[DFT (PBE)] TiW3C2N2 (P3m1): density of states N(E) averaged over approximately E_F ± 0.4 eV = 0.313 states/eV per atom
[DFT (PBE)] HfZrCN (P4/mmm), point defect V_{N}^{×}, supercell of 32 atoms: density of states N(E) averaged over approximately E_F ± 0.4 eV = 0.246 states/eV per atom
[DFT-LDA] Ir2PdZnB2 (Cc): density of states N(E) averaged over approximately E_F ± 0.4 eV = 0.289 states/eV per atom
[DFT (PBE)] CaTaO3 (Pm-3m): density of states N(E) averaged over approximately E_F ± 0.4 eV = 0.256 states/eV per atom
[r²SCAN+rVV10] Ti3SnS8 (P-3m1): density of states N(E) averaged over approximately E_F ± 0.4 eV = 0.122 states/eV per atom
[WC] ScOs2 (P63/mmc): density of states N(E) averaged over approximately E_F ± 0.4 eV = 0.907 states/eV per atom
[RPBE] Si2CGe (R3m): density of states N(E) averaged over approximately E_F ± 0.4 eV = 0.255 states/eV per atom
[rev-vdW-DF2] PbZrSe3 (Cm) (remark: doubtful: the average over energy may be far from the value at the Fermi level itself, and can even change the other way): density of states N(E) averaged over approximately E_F ± 0.4 eV = 0.240 states/eV per atom
[r2SCAN meta-GGA] BaPtP (P2_13), point defect As_{P}, 1 of 16 replaced: density of states N(E) averaged over approximately E_F ± 0.4 eV = 0.379 states/eV per atom
[SCAN] HfVN2 (P-6m2): density of states N(E) averaged over approximately E_F ± 0.4 eV = 0.629 states/eV per atom
[DFT (PBEsol)] TiMoAg2Al4 (P4/mmm): density of states N(E) averaged over approximately E_F ± 0.4 eV = 0.653 states/eV per atom, spin polarization near E_F = 12.69 %, maximum site-projected spin moment = 0.798 μB
[DFT (PBE)] ordered Ba0.5Sr0.5ZnGe (P-6m2): density of states N(E) averaged over approximately E_F ± 0.4 eV = 0.390 states/eV per atom
[DFT-LDA] ordered PtS0.25Se0.75Te (P3m1), point defect Se_{Pt}^{×} (site 1 of 4), supercell of 36 atoms: density of states N(E) averaged over approximately E_F ± 0.4 eV = 0.361 states/eV per atom
[r²SCAN+rVV10] Nb2Cr2CN (P4mm): density of states N(E) averaged over approximately E_F ± 0.4 eV = 0.422 states/eV per atom
[r²SCAN+SOC] TiPt3Si4 (Pm): density of states N(E) averaged over approximately E_F ± 0.4 eV = 0.445 states/eV per atom
[DFT (PBE)] NbMoSe4 (P-6m2), point defect V_{Nb}^{×}, supercell of 24 atoms: density of states N(E) averaged over approximately E_F ± 0.4 eV = 0.293 states/eV per atom
[DFT (PBE)] TiP-type zirconium monoarsenide: density of states N(E) averaged over approximately E_F ± 0.4 eV = 0.358 states/eV per atom
[r2SCAN meta-GGA] ordered Sn0.5Ge0.125Si0.375 (R3m), point defect Al_{Si} (next to 3 Ge and 1 Si), +1% biaxial strain in the (0001) plane, 1/12 doping: density of states N(E) averaged over approximately E_F ± 0.4 eV = 0.128 states/eV per atom
[r2SCAN meta-GGA] KLi (Pm-3m): density of states N(E) averaged over approximately E_F ± 0.4 eV = 0.617 states/eV per atom, mixing enthalpy (reference states: K and Li, both in space group Im-3m) = 166.3 meV atom⁻¹
[DFT (PBE)] MoRu (Pm-3m): density of states N(E) averaged over approximately E_F ± 0.4 eV = 1.766 states/eV per atom, spin polarization near E_F = 11.41 %, maximum site-projected spin moment = 0.353 μB, mixing enthalpy (reference states: Mo and Ru, both in space group Im-3m) = 30.95 meV atom⁻¹
[DFT (PBEsol)] MoReS2Te2 (Imm2): density of states N(E) averaged over approximately E_F ± 0.4 eV = 0.387 states/eV per atom
[r2SCAN meta-GGA] Ti3Cu2Al2 (I4mm), Pt substituting for Cu (site 2 of 2), 10% Pt: density of states N(E) averaged over approximately E_F ± 0.4 eV = 0.642 states/eV per atom
[r2SCAN meta-GGA] α-magnesium, point defect H_{i}^{×}, supercell of 36 atoms: density of states N(E) averaged over approximately E_F ± 0.4 eV = 0.345 states/eV per atom
[PBE+D3(BJ)] Li2Mg2BiAs (Pmm2), neutral Mg vacancy (11-fold site), 36-atom cell: density of states N(E) averaged over approximately E_F ± 0.4 eV = 0.183 states/eV per atom